Calculated properties

δ-Ni2Si(100)/orthorhombic Rb2PtS2(001); r2SCAN+rVV10; minimum interfacial distance: 2.27 angstrom; interface dipole (ID): 4.08 eV